Simulation summary

* amorphous In-Ga-Zn-O (In:Ga:Zn = 2:3:1), Zn atom (bonded to 4 O at 1.96 to 2.09 Å), pristine, quenched model 7: LAK on r2SCAN geometries (remark: such values missed their lab check; a learned potential made the glass) electric quadrupole interaction constant C_Q(⁶⁷Zn) 10.5 MHz
* the gas-phase dissociative electron attachment e⁻ + YCl3(py) → YCl3⁻ + pyridine, py: pyridine: PBE0-D3(BJ)//ωB97X-D3(BJ) (remark: not checked against measurements) thermodynamic energy threshold E$_{thr}$ at 0 K 0.08 eV
* bare Al(111), band of the C-C stretch of CH bonded to two C (mixed with the bend of CH bonded to two C; the 3rd highest in wavenumber of 4 such; one mode per cell) at the reacting site after the step RuCp2 → Ru(C5H5)* + C5H5*, 1.1 nm² cell: r2SCAN+rVV10 (remark: not checked against measurements; the product may have lower forms) IR intensity per cell with the field normal to the surface 0.4 km/mol
* SiH$_2$I$_2$* → SiH$_2$I* + I* on Si-terminated tetragonal MoSi$_2$(112) with 5.6 I/nm² preadsorbed, supercell area of 1.24 nm²: harmonic transition-state theory on RPBE//rev-vdW-DF2 (remark: the surface itself rearranges; the barrier may be far too high, as the path may not begin at the reactant's lowest pose; the layer rearranges into a higher form than its reference, and a lower one may exist; the search may have missed a lower arrangement of the layer; the reactant is unbound in this method, so this means little) lg(k$_{fwd}$/s⁻¹) at 200 °C -13.4, lg(k$_{fwd}$/s⁻¹) at 300 °C -9.0, lg(k$_{fwd}$/s⁻¹) at 400 °C -5.8
* gaseous Zr(SiMe3)(OMe)3, name: trimethoxo(trimethylsilyl)zirconium: B2GP-PLYP-D3(BJ)//ωB97X-D3(BJ) (remark: not checked against measurements) vertical ionization energy 7.37 eV, ionization energy (adiabatic) 6.73 eV
* amorphous In-Ga-Zn oxide (In:Ga:Zn = 2:1:2), Ga atom (bonded to 4 O; 3.62 Å from the defect) at an O vacancy holding one H (charge -1; as H on metal; the missing O was bonded to 1 In, 1 Ga and 1 Zn; nearest metals Ga at 1.8 Å, Zn at 1.9 Å, Zn at 2.5 Å, In at 2.7 Å and Ga at 3.6 Å): DFT (r2SCAN) (remark: such values missed their lab check; a learned potential made the glass; it may ionize in a larger cell; metals trap two of the electrons, and in HSE06 such forms are almost never as stable as charge +1) NQCC C_Q for Ga-71 17.2 MHz, η$_Q$ 0.50
* amorphous InGaZnO$_4$ cooled from the melt at 3 K/ps, O atom (bonded to 2 In, 1 Ga and 1 Zn; to 2 In and 1 Ga without the defect; 3.23 Å from the defect) at an O vacancy (charge +2; the missing O was bonded to 2 In and 1 Ga; nearest metals In at 2.0 Å, Ga at 2.1 Å, Ga at 2.5 Å, In at 2.7 Å and Ga at 3.3 Å): LAK on r2SCAN geometries (remark: such values missed their lab check; a learned potential made the glass) nuclear quadrupole coupling constant C_Q of ¹⁷O -2.40 MHz
* rhombohedral lanthanum aluminium oxide, Ru replacing La: r2SCAN with HSE06 band edges (remark: a further charge may be stable) highest stable charge state 3 e